Crystal & Symmetry & Theory & Result \\
\hline
Ca6Pd5In & Immm, no. 71 & DFT (r2SCAN) & Pd 4d PDOS per atom integrated over occupied states 9.7; Pd 4d-band center vs. E_F (occupied states) -2.72 eV; In 5s PDOS per atom integrated over occupied states 1.6; In 5s-band center vs. E_F (occupied states) -5.46 eV; In 5p PDOS per atom integrated over occupied states 2.8; In 5p-band center vs. E_F (occupied states) -1.78 eV \\
C8H5N4NaO4 & P-1 & r2SCAN+rVV10 & H 1s PDOS per atom integrated over occupied states 0.4; occupied H 1s band center relative to the valence band maximum -7.34 eV \\
TlLa2ScO6 & P21/c, no. 14 & DFT (r2SCAN) & La 4f PDOS per atom integrated over occupied states 0.2; occupied La 4f band center relative to the valence band maximum -1.42 eV; Sc 3d PDOS per atom integrated over occupied states 1.2; occupied Sc 3d band center relative to the valence band maximum -2.18 eV; O 2p PDOS per atom integrated over occupied states 4.9; occupied O 2p band center relative to the valence band maximum -1.66 eV \\
ZrCoCuSi2 & I-4m2, no. 119 & DFT (r2SCAN) & Zr 4d PDOS per atom integrated over occupied states 3.3; Zr 4d-band center vs. E_F (occupied states) -2.75 eV; Co 3d PDOS per atom integrated over occupied states 8.0; Co 3d-band center vs. E_F (occupied states) -2.38 eV; Cu 3d PDOS per atom integrated over occupied states 9.7; Cu 3d-band center vs. E_F (occupied states) -4.47 eV \\
Sr4GdBiO8 & P2/m, no. 10 & DFT (r2SCAN) & Bi 6p PDOS per atom integrated over occupied states 1.2; occupied Bi 6p band center relative to the valence band maximum -4.69 eV; O 2p PDOS per atom integrated over occupied states 5.1; occupied O 2p band center relative to the valence band maximum -1.93 eV \\
LaPt2Au4 & I4/mmm, no. 139 & DFT (r2SCAN) & Au 5d PDOS per atom integrated over occupied states 9.6; Au 5d-band center vs. E_F (occupied states) -4.78 eV \\
C2H12FN6O3P & Cm, no. 8 & r2SCAN+rVV10 & C 2p PDOS per atom integrated over occupied states 1.8; occupied C 2p band center relative to the valence band maximum -6.12 eV; H 1s PDOS per atom integrated over occupied states 0.5; occupied H 1s band center relative to the valence band maximum -7.41 eV; P 3p PDOS per atom integrated over occupied states 1.1; occupied P 3p band center relative to the valence band maximum -4.84 eV \\
C4H32Ca3O26P2 & P-1, no. 2 & r2SCAN+rVV10 & O 2p PDOS per atom integrated over occupied states 5.0; occupied O 2p band center relative to the valence band maximum -3.28 eV \\
Cs2Ce2O5 & C2/m, no. 12 & DFT (r2SCAN) & Cs 5p PDOS per atom integrated over occupied states 5.9; occupied Cs 5p band center relative to the valence band maximum -7.30 eV; Ce 5d PDOS per atom integrated over occupied states 1.6; occupied Ce 5d band center relative to the valence band maximum -2.09 eV; Ce 4f PDOS per atom integrated over occupied states 0.9; occupied Ce 4f band center relative to the valence band maximum -1.14 eV \\
MoMnRh2 & I4/mmm, no. 139 & DFT (r2SCAN) & Mo 4d PDOS per atom integrated over occupied states 5.2; Mo 4d-band center vs. E_F (occupied states) -2.80 eV; Mn 3d PDOS per atom integrated over occupied states 5.5; Mn 3d-band center vs. E_F (occupied states) -2.77 eV; Rh 4d PDOS per atom integrated over occupied states 8.3; Rh 4d-band center vs. E_F (occupied states) -2.98 eV \\
MgBr2·9H2O & C2/c, no. 15 & r2SCAN+rVV10 & O 2p PDOS per atom integrated over occupied states 5.1; occupied O 2p band center relative to the valence band maximum -4.13 eV; H 1s PDOS per atom integrated over occupied states 0.4; occupied H 1s band center relative to the valence band maximum -6.95 eV; Br 4p PDOS per atom integrated over occupied states 5.6; occupied Br 4p band center relative to the valence band maximum -0.37 eV \\
La2Ga2Sn & P4/mbm, no. 127 & DFT (r2SCAN) & La 5d PDOS per atom integrated over occupied states 2.1; La 5d-band center vs. E_F (occupied states) -1.90 eV; La 4f PDOS per atom integrated over occupied states 0.1; La 4f-band center vs. E_F (occupied states) -1.33 eV; Ga 4s PDOS per atom integrated over occupied states 1.1; Ga 4s-band center vs. E_F (occupied states) -6.14 eV \\